Task: estimate the CHGNet 0.3.0 (machine-learned potential) result for Ti3MoCuNi in I4/mmm, No. 139 (remark: without LO-TO splitting).
Answer: ω_max(Γ) 221 cm⁻¹